{"formula": "Mo in place of Co at the Σ = 5 (310) symmetric tilt grain boundary (tilt axis [001]) in fluorite CoSi2", "case": "one solute atom per 0.89 nm²", "xc": "r2SCAN", "remark": "not checked against measurements; a lower, rearranged form isn't counted; the solute relaxes over 1 Å off that site", "segregation energy from its most stable form, off the lattice sites beside an empty Co site, in bulk CoSi2 (negative if bound) (most stable site) [eV]": -2.14}
{"formula": "substitutional W on the Co site at the coincidence-site interface of Si-terminated CoSi2(111) and Ta-terminated WC-structured TaN(0001)", "case": "one solute atom per 0.86 nm², matched at 7:12 surface cells, rotated by 10.9°, TaN strained by -2.2% and -2.2%", "xc": "r2SCAN", "remark": "not checked against measurements; an idealized interface, with no sites tried inside the TaN", "segregation energy from its most stable form, off the lattice sites beside an empty Co site, in bulk CoSi2 (negative if bound) (most stable site) [eV]": -1.73}
{"formula": "Ti substituting for Co at the coincidence interface of Si-terminated CoSi2(111) with Ti(0001)", "case": "one solute atom per 0.86 nm², matched at 7:12 surface cells, rotated by 10.9°, Ti strained by -2.2% and -2.2%", "xc": "r2SCAN", "remark": "not checked against measurements; an idealized interface, with no sites tried inside the Ti; the partner has distorted; holds only for this coverage, and its sign changes in a wider cell; the host has moments that may be an artifact; the interface was relaxed in a higher electronic state; the solute relaxes over 1 Å off that site", "segregation energy from its most stable form, off the lattice sites beside an empty Co site, in bulk CoSi2 (negative if bound) (most stable site) [eV]": 0.13}